Calculated properties

DFT-r2SCAN run on RhCoW2 (I4/mmm) finished: width of hyperbolic range = 0.00 eV, mean interband ε2 from 800 to 2500 nm = 49
DFT-r2SCAN run on AgK3O2 (Pnnm) finished: electron density of states mass = 0.95 m_e, effective density of conduction states at 300 K = 2.3e+19 per cm³, distance to the next conduction band = 0.51 eV, hole mass = 16 m_e, hole density of states mass = 23 m_e, effective density of valence states at 300 K = 2.8e+21 per cm³
DFT-r2SCAN run on PtSrH3 (C2/c) finished: hole mass (at 7° from a) = 0.53 m_e, hole mass (at 7° from the normal to the ab plane) = 2.1 m_e, hole mass (along b) = 5.9 m_e
r²SCAN+U run on PuCaCsBr6 (P-31c) finished: calculated band gap = 2.00 eV
DFT-r2SCAN run on Th2N2Se (P-3m1) finished: electron density of states mass = 0.60 m_e, effective density of conduction states at 300 K = 1.2e+19 per cm³, distance to the next conduction band = 1.65 eV, hole mass = 1.0 m_e, hole density of states mass = 2.8 m_e, effective density of valence states at 300 K = 1.2e+20 per cm³
r²SCAN+rVV10 run on NpHBr2 (P6_3/mmc) finished: energy of formation = -1.50 eV/atom
DFT-r2SCAN run on AgRhLa (Pmma) finished: states at the Fermi level = 0.56 per eV per atom
DFT-r2SCAN run on SnInAgY (Pmmm) finished: interband ε2 (0.5 eV) = 21, interband ε2 (0.75 eV) = 27, interband ε2 (1 eV) = 33, interband ε2 (1.25 eV) = 36, interband ε2 (1.5 eV) = 37, interband ε2 (2 eV) = 23
DFT-r2SCAN run on ZnRuY4 (C2/c) finished: resistivity times mean free path along worst axis = 35.3 ×10⁻¹⁶ Ω m², spin polarisation of current = -7 %
DFT-r2SCAN run on Sn6V6Y (P6/mmm) finished: electrons per atom (filled shells, Sn 5p) = 2.9, band centre from the Fermi level (filled shells, Sn 5p) = -2.97 eV
DFT-r2SCAN run on Pt12Mn3Si (P4/mmm) finished: plasma frequency = 4.07 eV, rms Fermi velocity = 3.62 ×10⁵ m/s, resistivity times mean free path = 11.9 ×10⁻¹⁶ Ω m², lowest plasma frequency = 3.59 eV, highest plasma frequency = 4.29 eV, resistivity times mean free path along best axis = 10.8 ×10⁻¹⁶ Ω m²
DFT-r2SCAN run on IrPTe (Pbca) finished: bulk over shear modulus = 1.56, longitudinal sound speed = 5.34 km/s, transverse sound speed = 3.14 km/s, mean sound speed = 3.48 km/s, Debye temperature = 389 K, minimum lattice thermal conductivity = 0.91 W/(m K)